First-principles data

* otherwise H-terminated Si(001)-(2×1), reaction Si2Cl6(g) → Si2Cl5* + Cl* (dissociative adsorption) at the two atoms of one dimer (bare Si and bare Si), calculated in a cell of 2.36 square nanometers: transition-state theory on HSE06-D3(BJ)//r2SCAN+rVV10 (remark: r2SCAN+rVV10 missed its lab check on barriers) common logarithm of the reaction rate in s⁻¹ per open site under 1 Torr of reactant gas at 400 °C 3.2, common logarithm of the reaction rate in s⁻¹ per open site under 1 Torr of reactant gas at 600 °C 2.5, common logarithm of the reaction rate in s⁻¹ per open site under 1 Torr of reactant gas at 800 °C 2.1, common logarithm of the reaction rate in s⁻¹ per open site under 1 Torr of reactant gas at 1000 °C 1.8, lg(k/s⁻¹) for passage over the barrier from the adsorbed state at 400 °C 10.4, lg(k/s⁻¹) for passage over the barrier from the adsorbed state at 600 °C 10.8
* OH-terminated a-SiO2, 4.1 OH/nm², etch step (*O)3Si(OH) + HF(g) → (*O)3SiF + H2O(g) (HF replacing OH), four-coordinate silicon site, initial bond distances to oxygen 1.60, 1.63, 1.64 and 1.64 Å, 1.45 nm² cell: transition-state theory on ωB97M-V//r2SCAN+rVV10 with a CCSD(T) cluster correction (remark: r2SCAN+rVV10 missed its lab check on barriers; one patch of a glass that a learned potential made; one site of one small amorphous model; the surface is metastable, as it has a lower form) log10 of the gas-surface reaction rate per open site in s⁻¹ at 1 Torr and 25 °C, gas phase as the initial state -13.1, log10 of the gas-surface reaction rate per open site in s⁻¹ at 1 Torr and 250 °C, gas phase as the initial state -6.4, log10 of the gas-surface reaction rate per open site in s⁻¹ at 1 Torr and 600 °C, gas phase as the initial state -2.9, lg(k/s⁻¹) at 25 °C, reactant already adsorbed -10.1, lg(k/s⁻¹) at 250 °C, reactant already adsorbed -0.5, lg(k/s⁻¹) at 600 °C, reactant already adsorbed 4.7